## SnF$_{4}$(001) surface, ligand transfer F* + AlCl(CH3)2 → CH3* + AlFCl(CH3), which hands CH3 to a top Sn atom (originally bonded to 6 F), 1.65 nm² slab cell
r2SCAN+rVV10 results
interatomic C-Sn distance in the activated complex (bond made by the reaction): 3.08 angstrom
interatomic Al-F distance in the activated complex (bond made by the reaction): 1.91 angstrom
interatomic Al-C distance in the activated complex (bond cleaved by the reaction): 2.00 angstrom
interatomic F-Sn distance in the activated complex (bond cleaved by the reaction): 1.97 angstrom
minimum possible magnitude of the TS imaginary frequency: 137 cm⁻¹